monoclinic In<sub>2</sub>GaAlAs<sub>4</sub> (Cm) (+3% shear strain between [100] and [010]) was studied in PBE, where its strain energy equals 1.824 meV atom⁻¹ and its σ<sub>shear</sub> equals 0.734 GPa. Within PET-OMat-S (machine-learned potential), NbW6 (Fmmm) (-0.5% uniaxial strain along [001]) is found to have a strain energy of 0.423 meV atom⁻¹ and a longitudinal stress in uniaxial tension (+) or compression (−) of -1.593 GPa. cristobalite-type BPO4 (I-4) (-0.5% uniaxial strain along [110]) was studied in r2SCAN, where its strain energy equals 0.086 meV atom⁻¹ and its longitudinal stress in uniaxial tension (+) or compression (−) equals -0.525 GPa. orthorhombic FePtPdNi (Pmmm) (-1.2% biaxial strain in the (100) plane) was studied in PET-OMat-S (machine-learned potential), where its strain energy equals 2.659 meV atom⁻¹ and its half-trace of the in-plane stress tensor (compression negative) equals -2.592 GPa.